In2B3P4As [R3m] / DFT-PBEsol / minimum optical phonon frequency ω_min at the Γ point (imaginary modes negative): 26.76 cm-1